Calculated properties

Calculations on Pd2Au2Sn (#74) with r2SCAN meta-GGA yield an interband ε_2 at 3 eV of 10 and an interband ε_2 at 5 eV of 6.1.
With r2SCAN meta-GGA, we obtain for terbium dodecaboride (TbB12) (#225) a ΔH_f of -0.27 eV per atom.